Calculated properties

We ran LDA on the (0001) face of Co<sub>3</sub>Si<sub>2</sub> (space group P-3m1) (9.3 Å thick film) (remark: doubtful: it includes the strain energy of another functional's geometry) and found that its surface energy γ is 2.57 J m⁻².
When the (1 1 0) face of Co<sub>3</sub>Rh (space group P4/mmm) (7.2 Å thick film) is calculated with r²SCAN (remark: doubtful: it includes the strain energy of another functional's geometry), the surface energy γ is 2.27 J m⁻².
We ran HSE on the (10-11) surface of Ag4Sn2Se5 (space group R-3m) (3.6 Å film) (remark: doubtful: it includes the strain energy of another functional's geometry) and found that its surface energy γ is 0.24 J m⁻².
We ran HISS on the (101) surface of SrMg4 (space group I4/m) (12.8 Å film) (remark: doubtful: it includes the strain energy of another functional's geometry) and found that its surface energy γ is 0.77 J m⁻².
When the (0 0 1) face of NiRu<sub>4</sub> (space group Immm) (19.6 Å thick film) is calculated with SevenNet-0 (machine-learned potential), the surface energy γ is 3.21 J m⁻².
We ran r2SCAN+rVV10 on the (1 0 0) face of SnScBa (space group P4/nmm) (7.4 Å thick film) and found that its surface energy γ is 0.92 J m⁻².
When the (110) surface of Mg2ZnN2 (space group I4/mmm) (13.3 Å film) is calculated with LDA, the surface energy γ is 0.83 J m⁻².
We ran GGA-PBEsol on the (1 1 0) face of Fe<sub>3</sub>MnHf<sub>4</sub> (space group P4/mmm) (4.4 Å thick film) and found that its surface energy γ is 2.26 J m⁻².
We ran r²SCAN on the (1 1 0) face of GaCu<sub>2</sub>Ti<sub>3</sub> (space group P4/mmm) (7.9 Å thick film) and found that its surface energy γ is 1.82 J m⁻².
When the (0 1 0) face of Ca<sub>6</sub>S<sub>5</sub> (space group C2/m) (6.0 Å thick film) is calculated with WC (remark: doubtful: it includes the strain energy of another functional's geometry), the surface energy γ is 1.02 J m⁻².
We ran MEAM (force field) on the (0001) face of CuPt<sub>2</sub> (space group P6<sub>3</sub>/mmc) (13.2 Å thick film) and found that its surface energy γ is 1.28 J m⁻².
When the (1 1 0) face of Sc<sub>3</sub>CP (space group Cmcm) (13.3 Å thick film) is calculated with optPBE-vdW (remark: doubtful: it includes the strain energy of another functional's geometry), the surface energy γ is 1.76 J m⁻².
We ran PET-OMAD-S (machine-learned potential) on the (1 1 0) face of AuSbTe (space group C2/c) (4.2 Å thick film) and found that its surface energy γ is 0.21 J m⁻².
We ran MACE-MPA-0 (machine-learned potential) on the (1 0 0) face of SnIrCa (space group P4/nmm) (11.0 Å thick film) and found that its surface energy γ is 0.77 J m⁻².
When the (11-20) face of YLa<sub>2</sub>O<sub>3</sub> (space group P-3m1) (10.5 Å thick film) is calculated with SevenNet-0 (machine-learned potential), the surface energy γ is 0.92 J m⁻².
We ran rMS-RPBEl on the (0 1 0) face of BiIn<sub>4</sub> (space group C2/m) (4.7 Å thick film) (remark: doubtful: it includes the strain energy of another functional's geometry) and found that its surface energy γ is 0.32 J m⁻².